First-principles data

## the aqueous cleavage of the Ge-O bond of GeF3-OGe(OH)3 (a cluster model of GeO2) by H3PO4, 3 further explicit waters, etchant at 1 mol/L, an alternative to the lowest path found, associative path
ωB97M-V/C-PCM//B3LYP-D4 results
remark: this method missed its lab check; rough, as a constrained structure stands in for a saddle
Gibbs energy barrier at 25 °C (largest rise from the reactants or any minimum reached first): 57.7 kJ/mol

## the gas-phase dissociative ionization e⁻ + Rh(OMe) → Rh⁺ + OCH3 + 2 e⁻
CCSD(T)//ωB97X-D3(BJ) results
remark: not checked against measurements; an atom's spin-orbit lowering may be too small
thermochemical threshold energy at 0 K: 9.99 eV

## 4H-SiC (space group P63mc), B on Si's site next to interstitial C, 4H polytype, charge 0, spin 1/2, on the hexagonal site of Si, about Cs symmetry
hybrid DFT (HSE06) results
net spin on all the B atoms: -0.01 electrons
net spin on all the C atoms: 0.79 electrons
net spin on all the Si atoms: 0.22 electrons

## amorphous phase of InGaZnO4 (270 K/ps quench), Zn atom (bonded to 4 O; 2.87 Å from the defect) at interstitial H (charge +1; as a hydroxyl; nearest metals Zn at 2.5 Å, Ga at 2.6 Å, In at 2.6 Å, Zn at 2.9 Å and In at 3.1 Å)
LAK on r²SCAN geometries results
remark: such values missed their lab check; a learned potential made the glass
quadrupole coupling C_Q of ⁶⁷Zn: 32.3 MHz

## alpha-quartz O2Si (space group P3221), Al–Na defect pair (Al_Si–Na_i), charge state 0, C1 symmetry
PBEsol at r²SCAN's lattice results
mean distance from Al to 4 O neighbours (for the defect's Al): 1.744 Å

## amorphous indium gallium oxide with an atomic In:Ga ratio of 1:1, Ga atom (neighbours O at 1.83, 1.84, 1.86 and 1.88 Å; nearest metal In at 2.99 Å; 5.71 Å from the defect) at interstitial H (charge 0; as a hydroxyl; nearest metals Ga at 2.4 Å, Ga at 2.6 Å, In at 2.7 Å, In at 2.8 Å and Ga at 2.8 Å)
DFT (r2SCAN) results
remark: not checked against measurements; a learned potential made the glass; this method's Ga and In couplings were 30 to 70% too small in two measured radicals; the isotropic part lacks core polarization; this form is never the stable one in HSE06
isotropic ⁶⁹Ga hyperfine coupling: 50.1 MHz
principal ⁶⁹Ga hyperfine value (smallest in size): 47.6 MHz
principal ⁶⁹Ga hyperfine value (middle in size): 47.7 MHz
principal ⁶⁹Ga hyperfine value (largest in size): 55.0 MHz

## amorphous In-Ga-Zn-O (In:Ga:Zn = 5:1:3), Ga atom (bonded to 5 O; 2.55 Å from the defect) at an O vacancy (charge +2; the missing O was bonded to 1 Ga and 2 Zn; nearest metals Zn at 2.4 Å, Ga at 2.5 Å, Zn at 2.7 Å, Zn at 3.0 Å and Zn at 3.4 Å)
DFT (r2SCAN) results
remark: not checked against measurements; a learned potential made the glass; includes a lasting rearrangement of the glass; without the cell's charged background, about 0.2 eV higher per unit of positive charge; with the core hole its sign may differ
initial-state Ga 1s binding-energy shift (relative to its element's mean in the defect-free film): 0.42 eV
initial-state Ga 1s binding-energy shift (relative to the same atom without the defect): 0.19 eV

## gas-phase reaction Zr(NEt2)4 → Zr(NEt2)3 + NEt2
a collision-limit estimate on ωB97M(2)//PBE0-D3(BJ) results
remark: not checked against measurements
log10 of an upper bound on the high-pressure rate constant in s⁻¹ (200 °C): -20.4
log10 of an upper bound on the high-pressure rate constant in s⁻¹ (300 °C): -13.2
log10 of an upper bound on the high-pressure rate constant in s⁻¹ (400 °C): -8.2

## CHOH* dissociation to HCO* + H* on the (110) face of the γ phase of TiAl, Al-terminated
optB88-vdW//rev-vdW-DF2 results
remark: the same calculation in rev-vdW-DF2 missed its lab check
activation barrier from the adsorbed reactant: 0.34 eV

## adsorbate-free Al (111) facet, surface Al atom (bonded to 9 Al, and to Mo of the adsorbate; 0.2 Å below the adsorbate-free surface's top heavy atom) beside intact adsorbed MoO2Cl2, surface concentration Γ = 0.91 nm⁻²
r²SCAN ΔSCF on r²SCAN+rVV10 geometries results
remark: its lab check passed, but had no case like this; partly dissociated, with a bond stretched by over 18%; at best metastable, as a reacted form is lower
core-level Al 2p3/2 binding energy (from the Fermi level, calibrated to one measured line): 72.15 eV
core-level Al 2p3/2 binding-energy shift (relative to the substrate's own line): -0.50 eV
initial-state part of the Al 2p3/2 shift (relative to the substrate's own line): -0.58 eV
final-state (screening) part of the Al 2p3/2 shift (relative to the substrate's own line): 0.08 eV

## AlF/Ir(111), lateral cell area: 1.03 nm²
RPBE//rev-vdW-DF2 results
remark: not checked against measurements
mean adsorption energy per adsorbate (negative if bound) (1.0 per nm²): -3.01 eV
mean adsorption energy per adsorbate (negative if bound) (3.9 per nm²): -3.17 eV
mean adsorption energy per adsorbate (negative if bound) (7.8 per nm²): -3.12 eV
mean adsorption energy per adsorbate (negative if bound) (11.6 per nm²): -2.92 eV
mean adsorption energy per adsorbate (negative if bound) (12.6 per nm²): -2.75 eV
mean adsorption energy per adsorbate (negative if bound) (13.6 per nm²): -2.64 eV

## β-N4Si3, Sn atom occupying a Si lattice site, charge state -2, Sn relaxed off-center, resembling an interstitial–vacancy pair
PBEsol (partly with r²SCAN force constants) + T-matrix results
remark: not checked against measurements; the defect's scattering is probably a little low; a weak resonance can come from the cell's size; this method makes the pure crystal's conductivity far too high
resonant phonon-scattering frequency: 3.0 THz

## pseudomorphic Cu/Mo(100), film thickness 1 ML
r²SCAN+rVV10 results
remark: the slab's magnetism may be an artefact
work function: 4.81 eV
shortest distance from the first layer to substrate Mo: 2.62 Å
Bader charge per atom of the first layer: -0.29 e
magnitude of the top layer's Hirshfeld spin moment per atom: 0.04 μB
top layer's d-band centre relative to the Fermi level: -2.47 eV

## Au_Se point defect in suspended monolayer InSe
dielectric-dependent range-separated hybrid r²SCAN results
remark: the same atoms are lower as another defect; such values missed their lab check
transition level above valence band (+1/0): 1.81 eV
transition level below conduction band (+1/0): 1.37 eV
transition level relative to the vacuum level (+1/0): -5.13 eV

## monoclinic (P21/c) ZrO2 with C on 12.5% of the cation sites, stress-free, one quasi-random Zr28C4O64 cell
DFT (r2SCAN) results
remark: not checked against measurements
shortest edge of the pseudocubic cell: 5.164 Å
middle edge of the pseudocubic cell: 5.223 Å
longest edge of the pseudocubic cell: 5.361 Å

## the gas-phase dissociative ionization e⁻ + SiOClBr → SiClBr⁺ + O + 2 e⁻
ωB97M-V//ωB97X-D3(BJ) results
remark: not checked against measurements
thermochemical threshold energy at 0 K: 14.79 eV

## Al(CH3CH(CH2)CH3)3 adsorbed on Al/Ni-terminated NiAl(110) precovered with 3.0 (Cp) per nm², lateral cell area: 1.64 nm²
RPBE//rev-vdW-DF2 results
remark: the same calculation in rev-vdW-DF2 missed its lab check on clean surfaces; it may split as it lands; an adsorbed state may be short-lived; it binds differently on the clean surface
change in adsorption energy from the clean surface (positive if weaker): -0.15 eV

## solid Mn(C14H23)2 (C14H23 has SMILES CC(C)c1cc(C(C)C)c(C(C)C)[cH-]1), crystalline molecular solid, P-1 symmetry, primitive-cell Z = 1
rev-vdW-DF2 results
remark: this method missed its lab check on differences between like compounds; this functional's sublimation energies depend on the pseudopotentials
static sublimation energy (no vibrations): 150.9 kJ/mol
sublimation enthalpy at 298 K (estimated as the static energy minus 2RT): 146.0 kJ/mol
energy to separate the crystal into unrelaxed molecules: 160.8 kJ/mol
energy change of a free molecule on relaxing from its shape in the crystal: -9.9 kJ/mol

## the reaction O2* → 2 O* on Rh(211)
r²SCAN+rVV10//rev-vdW-DF2 results
remark: not checked against measurements; the slab's lower magnetic state isn't used
reaction energy (each species adsorbed separately): -2.60 eV

## amorphous Al2O3 surface at a coverage of 7.2 OH per nm², Ge atom (bonded to 4 Cl, and to O of the surface) of intact adsorbed GeCl4, surface concentration Γ = 0.90 nm⁻²
PBEsol ΔSCF on r²SCAN+rVV10 geometries results
remark: not checked against measurements; one small patch, and a learned potential made the glass; the surface is metastable, as it has a lower form; a 3p hole stands in for the 3d one; a bond of the surface opens
core-level Ge 3d5/2 binding-energy shift (relative to Ge bonded to 4 Cl in gaseous GeCl4): -1.99 eV

## aqueous conversion of [Zr(O2)(H2O)6]²⁺ (distorted dodecahedral, singlet, ligand bound by 2 O) to [Zr(HO2)(OH)(H2O)4]²⁺ (pentagonal bipyramidal, singlet, ligand bound by 1 O and 1 OH, protonated at coordinated O), balanced by liquid water; ligand, in any protonation state: peroxide
PBE0-D3(BJ)/SMD//B3LYP-D4 with no outer waters results
remark: not checked against measurements
standard Gibbs energy change at 25 °C: 2.9 kJ/mol

## reaction IrCl2(NH2)(g) → IrCl2(g) + NH2(g)
PBE0-D3(BJ)//ωB97X-D3(BJ) results
remark: not checked against measurements
bond dissociation energy at 0 K: 2.70 eV

## zinc blende AlN with Y on 25% of the cation sites, stress-free, one quasi-random Al36Y12N48 cell
DFT-PBEsol results
remark: not checked against measurements
energy relative to the wurtzite phase: 140.1 meV per formula unit

## F-terminated m-HfO2(-111) (18.3 F nm⁻²), C atom (bonded to 3 H and N; one of 4 alike) of intact adsorbed SiMe2(NMe2)2, surface concentration Γ = 0.76 nm⁻²
r²SCAN ΔSCF on r²SCAN+rVV10 geometries results
remark: not checked against measurements; the surface is metastable, as it has a lower form; a bond of the surface opens
core-level C 1s binding-energy shift (relative to C bonded to 3 H and N in gaseous SiMe2(NMe2)2): 1.84 eV
initial-state part of the C 1s shift (relative to C bonded to 3 H and N in gaseous SiMe2(NMe2)2): 2.81 eV
final-state (screening) part of the C 1s shift (relative to C bonded to 3 H and N in gaseous SiMe2(NMe2)2): -0.97 eV

## amorphous In-Ga-Zn-O (In:Ga:Zn = 1:3:6), Zn atom (bonded to 4 O; 3.78 Å from the defect) at interstitial H (charge +1; as a hydroxyl; nearest metals Ga at 2.4 Å, Zn at 2.4 Å, Zn at 2.6 Å, Ga at 3.2 Å and Zn at 3.4 Å)
LAK on r²SCAN geometries results
remark: such values missed their lab check; a learned potential made the glass
quadrupole coupling C_Q of ⁶⁷Zn: 23.1 MHz

## P-doped Si3Ge (P-4m2, 2.08% of Ge sites substituted, 2.5×10²⁰ cm⁻³), ordered alloy, periodically repeated neutral dopants, lattice constants fixed at the undoped r2SCAN values, no SOC
TASK on r²SCAN geometries results
remark: not checked against measurements; the sampled k-points may miss some valleys
Fermi level above the conduction band edge (undoped host with as many electrons in jellium): 0.299 eV

## single Mo adatom on free-standing pristine monolayer h-BN under 2% biaxial tensile strain
HSE06+rVV10 on r²SCAN+rVV10 geometries results
remark: not checked against measurements; assumes that the spin changes freely
barrier to pass through the sheet from where it lands: 5.72 eV

## surface reaction SiH4* → SiH3* + H* on the Si-terminated MnP-type RhSi(011) surface (axes b < a < c)
harmonic transition-state theory on RPBE//rev-vdW-DF2 results
remark: the reactant is unbound in this method, so this means little
log10 of the forward rate constant in s⁻¹ (200 °C): 12.5
log10 of the forward rate constant in s⁻¹ (300 °C): 12.6
log10 of the forward rate constant in s⁻¹ (400 °C): 12.7

## gaseous CdMe2, name: dimethylcadmium
r²SCAN-D4//ωB97X-D3(BJ) results
remark: this method's mean absolute error is over its lab check's limit
vertical ionization energy: 8.74 eV

## reaction Ti(CH3)2(Cp)* → Ti(CH3)(Cp)* + CH3* on N/Ti-terminated TiN(100)
harmonic transition-state theory on optB88-vdW//rev-vdW-DF2 results
remark: the same calculation in rev-vdW-DF2 missed its lab check on barriers
log10 of the forward rate constant in s⁻¹ (200 °C): 1.7
log10 of the forward rate constant in s⁻¹ (300 °C): 3.7
log10 of the forward rate constant in s⁻¹ (400 °C): 5.1
log10 of the backward rate constant in s⁻¹ (300 °C, per site at unit coverages): 7.0

## the reaction AlH2(CH3)* → AlH(CH3)* + H* on Al-terminated RuAl(100)
RPBE//rev-vdW-DF2 results
remark: this method puts whole depositions too far uphill
reaction energy (each species adsorbed separately): 0.75 eV

## an isolated pair of neutral Na and Ir atoms, lowest electronic state found, relative to the separate atoms
scalar-relativistic PBE0 results
remark: not checked against measurements; lacks spin-orbit coupling, which matters here
interaction energy (0.9 Å apart): 153.9 eV
interaction energy (1 Å apart): 96.77 eV
interaction energy (1.1 Å apart): 60.56 eV
interaction energy (1.2 Å apart): 37.88 eV
interaction energy (1.3 Å apart): 23.84 eV
interaction energy (1.4 Å apart): 15.25 eV